First-principles data

Q: What does ωB97X-D3(BJ) give for gaseous Mo(CH3)2F4?
A: The dipole moment μ is 1.78 D.

Task: estimate the HSE06 hybrid DFT result for Zr on Al's site next to a vacancy of N in wurtzite AlN [P63mc] (charge 0, spin 1, about Cs symmetry, nucleus: Zr with 4 N at 2.10 to 2.86 Å, part of the defect and with the most spin) (remark: not checked against measurements).
Answer: quadrupolar coupling constant of ⁹¹Zr 20.5 MHz and asymmetry parameter of the electric-field-gradient (EFG) tensor 0.82

Q: What does DLPNO-CCSD(T)/CBS//B3LYP-D4 plus ωB97M-V/SMD solvation give for the aqueous reaction SiF2NH(SiH2NH) (ring cluster model of silicon nitride) + OH⁻ with Si–N cleavage at SiF2-NH (3 additional explicit waters, etchant concentration 1 mol/L, associative mechanism, alternative to the lowest-energy path located) (remark: this method missed its lab check; ωB97M-V's Si-N barriers are far below those from measured etch rates)?
A: The largest free energy barrier at 25 °C measured from the reactants or any preceding minimum is 42.8 kJ mol⁻¹.

Task: estimate the r2SCAN+rVV10 result for a single Zn adatom on θ-TaN(0001) where NH fills every position of the next N (no chemical reaction with the support) (remark: this method missed its lab check; the program warned about an electronic state; the slab's magnetism may be an artefact; an idealized termination).
Answer: Eb = E_slab + E_atom − E_slab+atom 0.20 eV

Q: What does HSE06-D3(BJ)//r2SCAN+rVV10 give for the reaction Zr* + 4 F* + 3 HI(g) → ZrFI3(g) + 3 HF(g) at the added Zr atom (originally bonded to 6 F) on β-ZrF4(100) with one added ZrF4 unit (1.54 nm² cell) (remark: r2SCAN+rVV10 missed its lab check on which materials etch)?
A: The ΔE_overall per atom removed is 2.25 eV.

Task: estimate the r2SCAN molecular dynamics result for one impact of a neutral 25 eV Ne atom on Si(100)-(2×1), with one F on each dimer atom (incident along the normal, on a line that passes 1.31 Å from Si 2.5 Å below the top and 0.63 Å from Si 3.9 Å below the top, slab at 0 K, depths below the host's highest atom, negative above it) (remark: one trajectory, not a mean).
Answer: increase in potential energy at t = 532.7 fs 9.83 eV

Task: estimate the optB88-vdW//rev-vdW-DF2 result for the elementary step SiBrI3* → SiBrI2* + I* on the Si-terminated ZrSi2(021) surface, axes c < a < b (remark: the same calculation in rev-vdW-DF2 missed its lab check; no saddle, as the path falls straight to the products; the top lies below the separated reactants or products).
Answer: barrier along the proposed path, relative to the gas-phase reactant -1.07 eV

Task: estimate the r2SCAN ΔSCF result for the hafnium–hydrogen complex (Hf_Ge–H_i) in α-quartz GeO2 [P3_121] (charge +1, atom: O with 1 H at 1.02 Å, 1 Ge at 1.83 Å and 1 Hf at 2.08 Å, 1.0 Å from the defect) (remark: such values missed their lab check).
Answer: O 1s core-level shift relative to the perfect crystal 2.36 eV, initial-state O 1s binding-energy shift with respect to the pristine crystal 1.99 eV and screening contribution to the O 1s binding-energy shift with respect to the pristine crystal 0.37 eV

Task: estimate the rev-vdW-DF2 result for the band of the symmetric C-H stretch of CH3 bonded to Ir (one mode per cell) at the reacting site after the step Pt(MeCp)Me3 → Pt(MeCp)Me2* + Me* on clean Ir(111) surface (supercell cross-section 1.0 nm²) (remark: not checked against measurements; other bonds also changed, which the equation doesn't show; the product may have lower forms).
Answer: out-of-plane IR intensity per cell 3.0 km/mol

Task: estimate the r2SCAN ΔSCF on r2SCAN+rVV10 geometries result for a C atom (bonded to 3 H and N; one of 8 alike) of intact adsorbed Zr(NMe2)4 on (0001)-oriented 4H-SiC with a single OH attached to every outermost silicon atom (θ = 1.02 nm⁻²) (remark: its lab check passed, but had no case like this; an idealized termination; at best metastable, as a reacted form is lower).
Answer: BE(C 1s) relative to E_vac of the surface prior to adsorption (single-line experimental calibration) 290.28 eV, C 1s binding energy shift relative to the substrate peak 2.63 eV, C 1s BE shift from the substrate line (initial-state part only) 0.87 eV and final-state contribution to the C 1s core-level shift relative to the substrate peak 1.76 eV

Task: estimate the RPBE on r2SCAN geometries result for aluminum diffusing by the vacancy mechanism in RhSi [Pnma] (Si-substitutional, in a pair with V_Si, axes chosen so that c > a > b) (remark: not checked against measurements).
Answer: impurity–vacancy binding energy (positive if attractive) 0.05 eV

Task: estimate the ωB97M-V//ωB97X-D3(BJ) result for the gas-phase oxygen atom transfer (OAT) reaction of RhH(CO)3 with N2O forming RhH(O)(CO)3 and N2 (remark: this method missed its lab check on activation energies; part of the path wasn't followed, so the barrier may be higher; a far lower saddle may exist).
Answer: enthalpy of the singlet transition state relative to the separated reactants at 298 K 192.6 kJ mol⁻¹

Task: estimate the LAK with a full core hole on r2SCAN geometries result for the mean spectrum of 8 random O atoms in a-InZnO (In:Zn = 1:2) (pristine, quenched model 4, 1 eV broadening, energies calibrated against the measured ZnO peak) (remark: such values missed their lab check; a learned potential made the glass).
Answer: O K-edge XANES onset energy at σ = 0.25 Mb 531.62 eV, center of gravity of the O K-edge absorption from 528 to 548 eV 538.28 eV and O K-edge XAS peak position (only peak) 533.5 eV

Task: estimate the r2SCAN meta-GGA result for an O atom (bonded to 1 In and 2 Ga at 1.88 to 2.27 Å) in a-InGaO (In:Ga = 1:1) (sample 7, generated by quenching, no defect introduced) (remark: such values missed their lab check; a learned potential made the glass).
Answer: ¹⁷O QCC (C_Q) 6.70 MHz and EFG tensor asymmetry 0.09

Q: What does PBEsol ΔSCF on HSE06 geometries give for a Si atom (bonded to 1 O at 1.63 Å, 2 N at 1.71 to 1.72 Å and 1 Si at 2.42 Å; 1.4 Å from the defect's centre; 1.0 Å into the amorphous Si4O5N2 from the interface) at an N vacancy (charge 0; spin moment 1 μB; 0.4 Å into the amorphous Si4O5N2 from the interface) in a stack of Si4O5N2 on Si(001) (remark: atoms' shifts narrowly missed their lab check; one small model of the interface; the frozen core made Si's shifts 12% too large in test molecules; includes this model's interface dipole)?
A: The Si 2p ΔBE (initial-state part, ref. mean BE inside the Si without the defect) is 0.92 eV and the Si 2p final-state shift, referenced to the mean peak position in the interior of the pristine Si is 0.96 eV.

Q: What does ωB97M-V//PBE0-D3(BJ) give for the gas-phase reaction ZnMe(OEt) → ZnMe(OH) + C2H4 (remark: not checked against measurements)?
A: The G(products) − G(reactants) at 298 K and 1 bar is 2 kJ mol⁻¹ and the G(products) − G(reactants) at 500 K and 1 bar is -31 kJ mol⁻¹.

Q: What does HSE06 hybrid DFT give for the magnesium–magnesium complex (Mg_Ga–Mg_Ga) in monoclinic Ga2O3 (charge 0, spin 1, on the Ga site with 4 O at a mean 1.84 Å and the Ga site with 6 O at a mean 2.00 Å, about C1 symmetry, nucleus: Mg with 6 O at 2.01 to 2.13 Å, part of the defect, 2.08 Å from the atom with the most spin) (remark: the isotropic part lacks core polarization)?
A: The ²⁵Mg HFC principal component Aii (smallest in magnitude) is 0.83 MHz, the principal value of A(²⁵Mg) with the second-largest magnitude is 1.20 MHz and the ²⁵Mg HFC principal component Aii (largest in magnitude) is 1.26 MHz.

Q: What does ωB97M-V/SMD//B3LYP-D4 with 12 explicit outer waters give for the reaction [Cd(H2PO4)(H2O)5]⁺ + H2PO4⁻ ⇌ [Cd(H2PO4)2(H2O)4] + H2O in water (ligand, in any protonation state: phosphate) (remark: this method missed its lab check; the method's mean absolute error on like measurements is 2.5 log units)?
A: The binding constant expressed as log10 K at 25 °C is 0.1 and the standard reaction Gibbs energy at 25 °C is -0.6 kJ mol⁻¹.

Q: What does r2SCAN+rVV10 give for wurtzite-type ZnO containing Sn at 2.08% of cation sites and charge-balancing cation vacancies at 2.08% of cation sites (σ = 0, Zn46SnO48 SQS (one configuration), homogeneous P reversal, wurtzite → h-BN-like → inverted wurtzite)?
A: The average displacement of the anions with respect to the cations is 1.187 Å and the effective charge per anion over the polarisation reversal path is -1.99 e.

Q: What does r2SCAN meta-GGA give for a free-standing [100] NW (diameter 1.65 nm) of NbAs [I4_1md] (42-atom Nb21As21 repeat unit, axial transport at 300 K) (remark: not checked against measurements; partly reconstructed from the ideal cut; magnetic here, unlike the bulk, perhaps spuriously; its moments gain little, and may vanish with more k-points)?
A: The conductance in the ballistic limit is 6.37 G₀, the G_ballistic/A is 0.230 ×10¹⁵ S/m², the per-area ballistic conductance ratio (G/A)/(G/A)_bulk is 4.56, the conductivity relative to bulk at the same constant relaxation time is 1.77 and the percentage of ballistic conductance carried by majority-spin electrons is 53 %.

Q: What does rev-vdW-DF2 give for a 3-atom W cluster on bare hexagonal La2O3(0001) (unreacted with the surface) (remark: the same calculation in r2SCAN+rVV10 missed its lab check)?
A: The energy change on going from the flat-lying to the heaped or upright form is 1.74 eV.

Task: estimate the RPBE result for a single Pt adatom at an A step (with a square microfacet) of Ti(0001).
Answer: E(step foot) − E(terrace) -0.429 eV

Q: What does LC-ωPBE-D3(BJ)/SMD//B3LYP-D4 with no outer waters and a literature proton hydration energy give for the [TiCl(OH)(H2O)4]²⁺/[TiCl(OH)(H2O)4]⁺ redox pair in water (remark: the same calculation in ωB97M-V/SMD missed its lab check; the method's mean absolute error on like measurements is 0.44 V)?
A: The standard reduction potential vs. SHE is 0.99 V.

Q: What does HSE06-D3(BJ)//r2SCAN+rVV10 give for the reaction O-H* + HfI4 → O-HfI3* + HI (first ligand exchange) on hydroxylated monoclinic HfO2(-111) with 2.3×10¹⁴ cm⁻² terminal and 2.3×10¹⁴ cm⁻² bridging OH groups (periodic surface cell, 1.31 nm²) (remark: r2SCAN+rVV10 missed its lab check on barriers; a higher saddle may lie on the way; a lower path may exist; other bonds change too; the path ends above the lowest product, and the step's own rise may be far lower)?
A: The overall barrier height, largest energy difference between any state and a later, higher one, counting desorption is 1.63 eV.

Q: What does r2SCAN meta-GGA give for H at an interstitial site in amorphous In-Si-Zn oxide (In:Si:Zn = 3:1:2 at. ratio) (+1 charge state, Zn–OH–In hydroxyl, d(Zn–O) = 2.06 Å, d(In–O) = 2.09 Å, d(H···O) = 1.82 Å to the next O) (remark: a learned potential made the glass; this method's wavenumbers just missed their lab check)?
A: The ν_O-H (harmonic) is 3566 cm^-1, the O-H bond length is 0.972 Å and the Bader atomic charge of H is 0.58 e.

Q: What does HISS give for a silicon substitutional on aluminum (Si_Al) in corundum (Al2O3) (spin-polarized, total moment 0 μB at charge state -1 and 1 μB at charge state -2) (remark: it has rearranged away from the named sites; such barriers missed their lab check, and real ones can be far lower)?
A: The classical electron trapping barrier from configuration-coordinate potential energy curves, defect charge -1 before capture is 0.39 eV.

Q: What does r2SCAN meta-GGA give for the manganese–beryllium complex (Mn_Ga–Be_i) in alpha-GaN (charge +1, Cs symmetry, local vibrational mode: the 5th highest of 7, in a phonon gap) (remark: its lab check passed, but had no case like this)?
A: The vibrational frequency in the harmonic approximation is 477 cm^-1 and the harmonic LVM frequency for ¹⁵N instead of ¹⁴N at one nitrogen located 1.73 Å from the defect beryllium is 474 cm^-1.

Q: What does GGA-PBEsol give for Ga diffusion along the [1-210] symmetric tilt boundary with a (10-12) boundary plane in hcp Ru (remark: the same calculation in r2SCAN missed its lab check; may depend on the cell's width)?
A: The minimum activation energy over directions, referenced to bulk diffusion is -1.24 eV and the Qgb,min − Q_bulk + E_seg is -1.90 eV.

Q: What does HSE06 on r2SCAN geometries give for a Zn atom (with a share of the trapped electrons; neighbours O at 1.99, 2.00 and 2.17 Å; nearest metal Ga at 2.44 Å; 1.78 Å from the defect) at an O vacancy holding one H (charge -1; as H on metal; the missing O was bonded to 1 Ga and 3 Zn; nearest metals Ga at 1.6 Å, Zn at 1.8 Å, Zn at 2.1 Å, Zn at 2.7 Å and Ga at 3.2 Å) in a-GaZnO (Ga:Zn = 1:5) (remark: such values missed their lab check; a learned potential made the glass; metals trap two of the electrons, and in HSE06 such forms are almost never as stable as charge +1; the sign means little, as η is near 1)?
A: The ⁶⁷Zn NMR quadrupolar coupling parameter C_Q is 25.9 MHz and the EFG tensor asymmetry is 0.94.

Task: estimate the HSE06-D3(BJ)//r2SCAN+rVV10 result for the reaction O-H* + Ti(OiPr)4 → O-Ti(OiPr)3* + iPrOH (first ligand exchange) on monoclinic ZrO2(-111), hydroxylated with 2.3 nm⁻² terminal OH, 2.3 nm⁻² bridging OH and 2.3 nm⁻² H2O (periodic surface cell, 1.33 nm²) (remark: r2SCAN+rVV10 missed its lab check on barriers; the path ends above the lowest product, and the step's own rise may be far lower).
Answer: overall barrier height, largest energy difference between any state and a later, higher one, counting desorption 1.55 eV

Q: What does GGA-PBEsol give for the band of the Si-O stretch of OH bonded to Si (one mode per cell) at the reacting site after the step O-HfCl3* + MeOH → O-HfCl2(OMe)* + HCl (earlier: HfCl4 binds at O-H and loses Cl as HCl) on low-cristobalite SiO2(101) (single-silanol coverage: 4.9 nm⁻²) (supercell cross-section 1.6 nm²) (remark: the product may have lower forms)?
A: The average length of the stretching bonds is 1.623 Å.

Task: estimate the G0W0@ωB97X-D3(BJ)//ωB97X-D3(BJ) result for gaseous HfCl(OMe)3 (name: chlorotrimethoxohafnium) (remark: not checked against measurements).
Answer: binding energy of the occupied level numbered 7 from the HOMO, degenerate sets counted once 15.5 eV, binding energy of the occupied level numbered 8 from the HOMO, degenerate sets counted once 15.5 eV, binding energy of the occupied level numbered 9 from the HOMO, degenerate sets counted once 15.8 eV, binding energy of the occupied level numbered 10 from the HOMO, degenerate sets counted once 22.1 eV, binding energy of the occupied level numbered 11 from the HOMO, degenerate sets counted once 23.6 eV and binding energy of the occupied level numbered 12 from the HOMO, degenerate sets counted once 30.3 eV